Simulation summary

HSE06 on r2SCAN geometries gives cleavage on the (100) plane of AlP [F-43m] (cut between atomic planes 1.37 Å apart, with Al outermost on one side and P on the other) (remark: not checked against measurements; may depend on the slab's thickness) a relaxed work of separation W_sep in the 1×1 surface cell (both surfaces combined) of 5.33 J/m². PBEsol on rescaled r2SCAN geometries gives cleavage through a sheet of Hf on Cu sites in the (100) plane of Cu [Fm-3m] (Hf coverage 3.92 atoms nm⁻² or 1 per 4 primitive 1×1 cells, no net cell charge, cleavage through a 1.79 Å interlayer gap) (remark: not checked against measurements) a relaxed W_sep (total for the two surfaces) of 3.60 J/m².